Calculated properties

[DFT (PBEsol)] BAs, Al replacing B (Al_B) in a sheet, 1 in 16 (remark: doubtful: it includes the strain energy of another functional's geometry): ΔE_sub = 0.19 eV
[PBE+D3(BJ)] monoclinic KSbS₂ in C2/c, (001) surface, 5.9 Å film: electron affinity χ = 3.46 eV
[WC] tetragonal TiNbO₄ in I4̄m2, (100) surface, 7.8 Å film: DOS within ~0.2 eV of EF = 0.184 states/eV per atom
[DFT (PBE)] orthorhombic TiSi in Cmmm, (010) surface, 8.4 Å film: specific surface energy = 1.18 J/m^2
[DFT (PBE)] Si, neutral Cu at an interstitial site (Cuᵢ), 32-atom cell, from the pure elements: E_f = 1.53 eV
[DFT (PBEsol)] L12 Fe₃Pd in Pm3̄m, (111) surface, 6.5 Å film: calculated VBM–CBM gap = 0.00 eV
[DFT-LDA] orthorhombic MnP in Pnma, (100) surface, 7.7 Å film (remark: doubtful: it includes the strain energy of another functional's geometry): specific surface energy = 3.12 J/m^2
[DFT-LDA] orthorhombic NaLiTa₂O₆ in Cmmm: mean high-frequency relative permittivity = 5.438